[r2SCAN meta-GGA] NbCuZn (P21/m): real part ε_1 of the complex permittivity for 633 nm light = -5.5, optical dielectric constant (imaginary part, 633 nm) = 20
[r2SCAN meta-GGA] Y4ZnSeS2 (P2/m, No. 10): real part ε_1 of the complex permittivity for 633 nm light = -2.5, optical dielectric constant (imaginary part, 633 nm) = 10
[r2SCAN meta-GGA] Ag2Au3 (I4/mmm, No. 139): real part ε_1 of the complex permittivity for 633 nm light = -15, optical dielectric constant (imaginary part, 633 nm) = 2.1
[r2SCAN meta-GGA] NaPbTi2O6 (C2/c, No. 15): real part ε_1 of the complex permittivity for 633 nm light = 4.8, optical dielectric constant (imaginary part, 633 nm) = 0.01
[r2SCAN meta-GGA] Ni4AuZn3 (Pmma, No. 51): real part ε_1 of the complex permittivity for 633 nm light = -6.3, optical dielectric constant (imaginary part, 633 nm) = 16
[r2SCAN meta-GGA] YWN2 (Pnma, No. 62): real part ε_1 of the complex permittivity for 633 nm light = 9.1, optical dielectric constant (imaginary part, 633 nm) = 8.9
[r2SCAN meta-GGA] Ba2Au2In3 (C2/m, No. 12): real part ε_1 of the complex permittivity for 633 nm light = -9.6, optical dielectric constant (imaginary part, 633 nm) = 17
[r2SCAN meta-GGA] WRu3 (I4/mmm): real part ε_1 of the complex permittivity for 633 nm light = -12, optical dielectric constant (imaginary part, 633 nm) = 41
[r2SCAN+rVV10] cubic CsHgCl3: real part ε_1 of the complex permittivity for 633 nm light = 4.7, optical dielectric constant (imaginary part, 633 nm) = 0.83
[r2SCAN meta-GGA] Pd7AgP2 (I4/mmm): real part ε_1 of the complex permittivity for 633 nm light = -3.4, optical dielectric constant (imaginary part, 633 nm) = 15
[r2SCAN meta-GGA] ScNiSn (Pnma, No. 62): real part ε_1 of the complex permittivity for 633 nm light = 3.7, optical dielectric constant (imaginary part, 633 nm) = 16
[r2SCAN meta-GGA] ReAl6 (Cmcm, No. 63): real part ε_1 of the complex permittivity for 633 nm light = 13, optical dielectric constant (imaginary part, 633 nm) = 31
[r2SCAN meta-GGA] La4Ni2Ga5 (P2/m, No. 10): real part ε_1 of the complex permittivity for 633 nm light = -1.2, optical dielectric constant (imaginary part, 633 nm) = 22
[r2SCAN meta-GGA] SrPd2Si2 (Fddd, No. 70): real part ε_1 of the complex permittivity for 633 nm light = -6.7, optical dielectric constant (imaginary part, 633 nm) = 8.0
[r2SCAN meta-GGA] Cr2Ni5Ru (Immm, No. 71): real part ε_1 of the complex permittivity for 633 nm light = -6.7, optical dielectric constant (imaginary part, 633 nm) = 31
[r2SCAN meta-GGA] Y5Pd2As (I4/mcm): real part ε_1 of the complex permittivity for 633 nm light = -4.7, optical dielectric constant (imaginary part, 633 nm) = 13
[r2SCAN meta-GGA] La2Ir3AgSn4 (P-4m2, No. 115): real part ε_1 of the complex permittivity for 633 nm light = -1.2, optical dielectric constant (imaginary part, 633 nm) = 13
[r2SCAN meta-GGA] Ni5Cu2Ga2 (C2/m, No. 12): real part ε_1 of the complex permittivity for 633 nm light = -8.8, optical dielectric constant (imaginary part, 633 nm) = 17
[r2SCAN meta-GGA] Ba2Rh3PtSb4 (P-4m2, No. 115): real part ε_1 of the complex permittivity for 633 nm light = -1.3, optical dielectric constant (imaginary part, 633 nm) = 9.9
[r2SCAN meta-GGA] YPd4As2 (P4_2/mnm, No. 136): real part ε_1 of the complex permittivity for 633 nm light = -5.9, optical dielectric constant (imaginary part, 633 nm) = 16
[r2SCAN+rVV10] WMoTeSeS2 (P3m1): real part ε_1 of the complex permittivity for 633 nm light = 17, optical dielectric constant (imaginary part, 633 nm) = 8.0
[r2SCAN meta-GGA] Ca8Al (I4/mmm): real part ε_1 of the complex permittivity for 633 nm light = -10, optical dielectric constant (imaginary part, 633 nm) = 6.6
[r2SCAN meta-GGA] LaIr2Zn4 (P42/mnm): real part ε_1 of the complex permittivity for 633 nm light = 0.79, optical dielectric constant (imaginary part, 633 nm) = 24
[r2SCAN meta-GGA] LaPdCd2 (Cmcm, No. 63): real part ε_1 of the complex permittivity for 633 nm light = 3.5, optical dielectric constant (imaginary part, 633 nm) = 24